InMe3 adsorbed on bare monoclinic ZrO2(001), adsorbed without dissociation, 0.93/nm²
functional: r2SCAN+rVV10
remark: the surface is metastable, as it has a lower form
shortest C_ads–Zr_surf bond distance: 2.49 angstrom
shortest In_ads–O_surf bond distance: 2.19 angstrom
largest In-C bond length change upon adsorption: 0.199 angstrom
largest C-H bond length change upon adsorption: 0.017 angstrom